We ran r2SCAN+rVV10 on the reaction B2H6(g) → BH3* + BH3(g) (dissociative adsorption) at two bonded surface atoms (bare Ge and bare Ge) on otherwise H-covered Si(110) (1.25 nm² cell) (remark: this method missed its lab check on barriers; the products lie above the transition state; the saddle covers only part of the step) and found that its Ea (relative to the adsorbed state) is 0.93 eV, its apparent activation energy (TS relative to the separated reactants) is 0.63 eV and its energetic span δE, max(Ej − Ei) with state j after state i, desorption included is 1.37 eV. When the reaction BuSH → SBu* + H* (by S-H scission, opening one of the surface's Si-O bonds; BuSH = butanethiol) on α-cristobalite SiO2(101) with 4.9 Si-H per nm² (1.63 nm² cell) is calculated with ωB97M-V//r2SCAN+rVV10 (remark: r2SCAN+rVV10 missed its lab check on barriers), the activation energy Ea referenced to the adsorbed state is 1.90 eV and the apparent barrier (transition state vs. separated reactants) is 1.43 eV. We ran r2SCAN+rVV10 on the etch step (*O)2(*SiH)SiH + HCl(g) → (*O)(*SiH)SiHCl + *OH (HCl breaking the Si-O back bond; O inserted in two of its back bonds) on (100) silicon with a 2×1 dimer reconstruction and every dimer atom singly H-terminated (cell area 1.18 nm²) (remark: this method missed its lab check on barriers) and found that its forward barrier from the adsorbed state is 0.60 eV, its E(TS) − E(separated reactants) is 0.32 eV, its activation energy of the reverse reaction is 0.50 eV and its overall activation barrier ΔE‡ (largest uphill difference between any state and a subsequent one) is 0.60 eV. We ran optB88-vdW//r2SCAN+rVV10 on the reaction Hf(NEtMe)4 → Hf(NEtMe)3* + NEtMe* (Hf(NEtMe)4 = tetrakis(ethylmethylamido)hafnium) at a full inhibitor layer of (dimethylamino)trimethylsilane (bound by SiMe3(NMe2) → SiC5H14N* + ½ H2; 2.0 per nm²) on bare W(110) (1.48 nm² cell) (remark: not checked against measurements; its electronic state is in doubt; the inhibitors move aside, over an unknown barrier) and found that its activation energy Ea referenced to the adsorbed state is 2.48 eV. When the etch step (*N)3Si(NH2) + HF(g) + H2O(g) → (*N)2SiF(NH2) + *NH + H2O(g) (HF breaking the Si-N back bond, with H2O as the proton's relay) on a-Si3N4 with 4.3 NH2/nm² and 4.3 NH/nm² (reacting Si initially has N nearest neighbors at 1.72, 1.75, 1.77 and 1.77 Å and loses its bond to the one at 1.77 Å, 1.16 nm² cell) is calculated with HSE06-D3(BJ)//r2SCAN+rVV10 (remark: r2SCAN+rVV10 missed its lab check on barriers; a lower path may exist; its edge-sharing tetrahedra may be unusually reactive; one patch of a glass that a learned potential made; one site of one small amorphous model; the surface is metastable, as it has a lower form), the forward barrier from the adsorbed state is 1.81 eV, the E(TS) − E(separated reactants) is 0.49 eV and the Ea,rev (from adsorbed products) is 1.97 eV. When the ligand transfer F* + SiCl4 → Cl* + SiFCl3, which hands Cl to a top Al atom (originally bonded to 2 O and 2 F) on amorphous Al2O3 with 7.2×10¹⁴ F atoms/cm² (1.11 nm² supercell) is calculated with r2SCAN+rVV10 (remark: this method missed its lab check on barriers; one patch of a glass that a learned potential made; the surface is metastable, as it has a lower form), the activation energy Ea, referenced to the adsorbed state is 0.65 eV, the energy of the transition state relative to the isolated reactants is 0.12 eV, the reverse activation barrier relative to the adsorbed products is 0.78 eV and the highest overall barrier between any state and a later state, with the desorption step counted is 0.65 eV. We ran HSE06-D3(BJ)//r2SCAN+rVV10 on the reaction NH2* → NH* + H* (decomposition of an adsorbed fragment; the group's H moves to a surface N atom that is three or more bonds from its site, and its N atom bonds to a surface Al atom that is two bonds from its site) at two bonded surface atoms (Al-NH2 and N-H) on otherwise clean AlN(10-10) (1.23 nm² cell) (remark: r2SCAN+rVV10 missed its lab check on barriers) and found that its Ea (relative to an intermediate) is 1.59 eV and its reverse reaction barrier is 0.88 eV. We ran r2SCAN+rVV10 on the etch step COF2(g) → COF (on 1 Hf and 1 O) + F (on 1 Hf) (COF2 breaking its C-F bond) on unmodified (-111) face of monoclinic-phase HfO2 (1.31 nm² supercell) (remark: not checked against measurements; no saddle was found; the barrier from the intact adsorbed state is unknown) and found that its ΔE‡ relative to the initial state is 0.00 eV. We ran RPBE//r2SCAN+rVV10 on the reaction Ge-H* + SiMe3(NMe2) → Ge-SiMe3* + HNMe2 (ligand exchange on a hydrogen-ended surface) on Ge(111), with one H on each top Ge atom (1.25 nm² cell) (remark: not checked against measurements) and found that its Ea (relative to the adsorbed state) is 1.48 eV, its apparent activation energy (TS relative to the separated reactants) is 1.76 eV, its Ea,rev (from adsorbed products) is 1.32 eV and its energetic span δE, max(Ej − Ei) with state j after state i, desorption included is 1.76 eV. We ran ωB97M-V//r2SCAN+rVV10 on the reaction CH3(g) + H* → CH4(g) (abstraction by a radical) at a surface C atom at a step's edge on bilayer-stepped 4H-SiC(0001):H surface (2.62 nm² supercell) (remark: r2SCAN+rVV10 missed its lab check on barriers) and found that its Ea (relative to the adsorbed state) is 0.60 eV, its apparent activation energy (TS relative to the separated reactants) is 0.42 eV, its Ea,rev (from adsorbed products) is 0.79 eV and its energetic span δE, max(Ej − Ei) with state j after state i, desorption included is 0.60 eV. When the reaction BCl3 → BCl2* + Cl* (dissociative adsorption) on bare Cu(111) (0.88 nm² cell) is calculated with r2SCAN+rVV10 (remark: this method missed its lab check on barriers), the Ea (relative to the adsorbed state) is 0.16 eV, the apparent activation energy (TS relative to the separated reactants) is -0.58 eV, the reverse reaction barrier is 0.44 eV and the Ea,overall (largest energy increase from any state to a later one) is 0.16 eV. We ran HSE06-D3(BJ)//r2SCAN+rVV10 on the reaction AsH3(g) + CH3* → AsH2* + CH4(g) (exchange with a surface group; the molecule's H atom bonds to the surface group's C atom, and the rest of the molecule stays on the surface) at a surface Ga atom on otherwise clean GaAs(001)-c(4×4)α (a neighbouring As bears H, the dimer is the middle one of its block, 1.28 nm² cell) (remark: not checked against measurements) and found that its Ea (relative to the adsorbed state) is 1.42 eV, its apparent activation energy (TS relative to the separated reactants) is 0.71 eV and its Ea,rev (from adsorbed products) is 1.02 eV. When the reaction Mo(cht)(CO)3 → Mo(cht)(CO)2* + CO* (Mo(cht)(CO)3 = tricarbonyl(cycloheptatriene)molybdenum) at a full inhibitor layer of aniline (bound by aniline → C6H6N* + ½ H2; 2.6 per nm²) on bare Mo(110) (1.54 nm² cell) is calculated with optB88-vdW//r2SCAN+rVV10 (remark: not checked against measurements; a higher saddle may lie on the way; from a constrained structure, not a true saddle; its electronic state is in doubt), the activation energy Ea referenced to the adsorbed state is 2.10 eV. When the reaction Ru(tmm)(CO)3 → Ru(tmm)(CO)2* + CO (Ru(tmm)(CO)3 = tricarbonyl(trimethylenemethane)ruthenium) on amorphous Ta2O5 with 4.7 OH per nm² (1.27 nm² cell) is calculated with HSE06-D3(BJ)//r2SCAN+rVV10 (remark: r2SCAN+rVV10 missed its lab check on barriers; one patch of a glass that a learned potential made; the slab has a lower form), the activation energy Ea referenced to the adsorbed state is 1.76 eV and the apparent barrier (transition state vs. separated reactants) is 0.64 eV.